According to r2SCAN+rVV10, a top Al atom (originally bonded to 6 F) carrying 3 CF3COO (the surface has 3 F fewer) on sixfold-coordinated site on the α-AlF3 (01-12) surface (simulation cell with a 1.92 nm² cross-section parallel to the surface) (remark: a state may be metastable) has a Bader charge of the Al atom of 2.64 e, a total Bader charge of the ligands of -2.59 e, an outward displacement of the Al atom of 0.06 Å, a length of the Al atom's shortest bond to the surface of 1.79 Å and a number of the Al atom's remaining bonds to the surface of 3.